| Compound | Symmetry | Functional | Result |
|---|---|---|---|
| Al8Fe4U | No. 139 | r²SCAN | Im ε$_{inter}$ at ħω = 3 eV 16; Im ε$_{inter}$ at ħω = 5 eV 12 |
| fluorite-type lutetium dihydride | - | r²SCAN | Im ε$_{inter}$ at ħω = 0.5 eV 0.00; Im ε$_{inter}$ at ħω = 0.75 eV 0.00; Im ε$_{inter}$ at ħω = 1 eV 0.00; Im ε$_{inter}$ at ħω = 1.25 eV 0.00; Im ε$_{inter}$ at ħω = 1.5 eV 0.00; Im ε$_{inter}$ at ħω = 2 eV 0.00 |
| InSn2Bi | Fm-3m | r2SCAN+rVV10 | Im ε$_{inter}$ at ħω = 0.5 eV 66; Im ε$_{inter}$ at ħω = 0.75 eV 41; Im ε$_{inter}$ at ħω = 1 eV 30; Im ε$_{inter}$ at ħω = 1.25 eV 24; Im ε$_{inter}$ at ħω = 1.5 eV 22; Im ε$_{inter}$ at ħω = 2 eV 26 |
| BaRhAl$_{11}$ | C2/m | r²SCAN | Im ε$_{inter}$ at ħω = 0.5 eV 116; Im ε$_{inter}$ at ħω = 0.75 eV 82; Im ε$_{inter}$ at ħω = 1 eV 68; Im ε$_{inter}$ at ħω = 1.25 eV 52; Im ε$_{inter}$ at ħω = 1.5 eV 42; Im ε$_{inter}$ at ħω = 2 eV 29 |
| NiCu$_{5}$Zn$_{4}$ | P4/mmm | r²SCAN | Im ε$_{inter}$ at ħω = 0.5 eV 65; Im ε$_{inter}$ at ħω = 0.75 eV 39; Im ε$_{inter}$ at ħω = 1 eV 25; Im ε$_{inter}$ at ħω = 1.25 eV 20; Im ε$_{inter}$ at ħω = 1.5 eV 16; Im ε$_{inter}$ at ħω = 2 eV 8.0 |
| Pd$_{5}$GeSb | P4/mmm | r²SCAN | Im ε$_{inter}$ at ħω = 3 eV 11; Im ε$_{inter}$ at ħω = 5 eV 6.7 |
| ZnAl2 | Pnma | r²SCAN | Im ε$_{inter}$ at ħω = 0.5 eV 105; Im ε$_{inter}$ at ħω = 0.75 eV 37; Im ε$_{inter}$ at ħω = 1 eV 17; Im ε$_{inter}$ at ħω = 1.25 eV 11; Im ε$_{inter}$ at ħω = 1.5 eV 12; Im ε$_{inter}$ at ħω = 2 eV 42 |
| SrCaPdAg | Amm2 | r²SCAN | Im ε$_{inter}$ at ħω = 3 eV 5.2; Im ε$_{inter}$ at ħω = 5 eV 2.7 |
| ZnSn2 | Fm-3m | r²SCAN | Im ε$_{inter}$ at ħω = 3 eV 6.4; Im ε$_{inter}$ at ħω = 5 eV 3.4 |
| LaRhZn | Pnma | r²SCAN | Im ε$_{inter}$ at ħω = 3 eV 15; Im ε$_{inter}$ at ħω = 5 eV 8.0 |
| Hf$_{3}$In$_{3}$Al$_{2}$ | P$\bar{6}$2m | r²SCAN | Im ε$_{inter}$ at ħω = 0.5 eV 38; Im ε$_{inter}$ at ħω = 0.75 eV 27; Im ε$_{inter}$ at ħω = 1 eV 36; Im ε$_{inter}$ at ħω = 1.25 eV 35; Im ε$_{inter}$ at ħω = 1.5 eV 26; Im ε$_{inter}$ at ħω = 2 eV 21 |
| LiYb$_{3}$Cd$_{2}$ | P$\bar{3}$m1 | r²SCAN | Im ε$_{inter}$ at ħω = 0.5 eV 86; Im ε$_{inter}$ at ħω = 0.75 eV 51; Im ε$_{inter}$ at ħω = 1 eV 29; Im ε$_{inter}$ at ħω = 1.25 eV 18; Im ε$_{inter}$ at ħω = 1.5 eV 12; Im ε$_{inter}$ at ħω = 2 eV 7.6 |
| Sc$_{6}$CuIn$_{2}$ | P$\bar{6}$2m | r²SCAN | Im ε$_{inter}$ at ħω = 0.5 eV 25; Im ε$_{inter}$ at ħω = 0.75 eV 21; Im ε$_{inter}$ at ħω = 1 eV 26; Im ε$_{inter}$ at ħω = 1.25 eV 24; Im ε$_{inter}$ at ħω = 1.5 eV 22; Im ε$_{inter}$ at ħω = 2 eV 14 |
| BaZn2Al4 | Cmmm | r²SCAN | Im ε$_{inter}$ at ħω = 3 eV 15; Im ε$_{inter}$ at ħω = 5 eV 2.8 |
| Ba$_{4}$Pd$_{3}$ | R$\bar{3}$m | r²SCAN | Im ε$_{inter}$ at ħω = 3 eV 9.5; Im ε$_{inter}$ at ħω = 5 eV 4.5 |
| La$_{2}$AgAl$_{2}$ | C2/m | r²SCAN | Im ε$_{inter}$ at ħω = 3 eV 8.4; Im ε$_{inter}$ at ħω = 5 eV 6.9 |
| Ca$_{5}$AgZn$_{4}$ | P4/mmm | r²SCAN | Im ε$_{inter}$ at ħω = 3 eV 5.8; Im ε$_{inter}$ at ħω = 5 eV 3.5 |
| BaCaIrGa | R3m | r2SCAN+rVV10 | Im ε$_{inter}$ at ħω = 3 eV 5.2; Im ε$_{inter}$ at ħω = 5 eV 3.1 |
| HfZrC | C2/m | r²SCAN | Im ε$_{inter}$ at ħω = 3 eV 13; Im ε$_{inter}$ at ħω = 5 eV 9.6 |
| Ta$_{7}$In | Cmmm | r²SCAN | Im ε$_{inter}$ at ħω = 3 eV 15; Im ε$_{inter}$ at ħω = 5 eV 14 |
| Rb4Ag3Cl10 | I4/mmm | r2SCAN+rVV10 | Im ε$_{inter}$ at ħω = 0.5 eV 25; Im ε$_{inter}$ at ħω = 0.75 eV 17; Im ε$_{inter}$ at ħω = 1 eV 2.7; Im ε$_{inter}$ at ħω = 1.25 eV 2.7; Im ε$_{inter}$ at ħω = 1.5 eV 1.2; Im ε$_{inter}$ at ħω = 2 eV 0.88 |
| SrAu2GaAl | P4/nmm | r²SCAN | Im ε$_{inter}$ at ħω = 3 eV 6.8; Im ε$_{inter}$ at ħω = 5 eV 5.5 |
| Ta3CAs | Cmcm | r²SCAN | Im ε$_{inter}$ at ħω = 3 eV 17; Im ε$_{inter}$ at ħω = 5 eV 10 |
| BaPt$_{2}$Ga | R$\bar{3}$m | r²SCAN | Im ε$_{inter}$ at ħω = 0.5 eV 56; Im ε$_{inter}$ at ħω = 0.75 eV 40; Im ε$_{inter}$ at ħω = 1 eV 24; Im ε$_{inter}$ at ħω = 1.25 eV 12; Im ε$_{inter}$ at ħω = 1.5 eV 13; Im ε$_{inter}$ at ħω = 2 eV 9.5 |